At the SCAN level, SnSi5GeC5 (space group Pm) (remark: doubtful: it includes the strain energy of another functional's geometry) shows a ΔE_mix vs. Pm SnSi5Ge6 and Pm SnSi5C6 of 254.8 meV/atom.